First-principles data

tetragonal YCo<sub>2</sub>GeP [I4mm] | DFT-r2SCAN | shear modulus G 89.0 GPa | Young's modulus 221 GPa | Poisson's ratio σ 0.24 | mass density 7.00 g/cm³ | hydrostatic bulk modulus 142 GPa | universal anisotropy factor A<sub>U</sub> 0.15